compound, case, functional, remark, adsorbate binding energy E_b (more negative = stronger binding) [eV]
AlHMe2 adsorbed on amorphous SiO2 with 4.1 OH per nm², "coverage 0.69 per nm², intact", HSE06-D3//r2SCAN+rVV10, "the same calculation in r2SCAN+rVV10 missed its lab check; one small patch, and a learned potential made the glass; counts from the monomer, though the vapour can be largely dimers; the surface is metastable, as it has a lower form; at best metastable, as a reacted form is lower in r2SCAN+rVV10", -1.33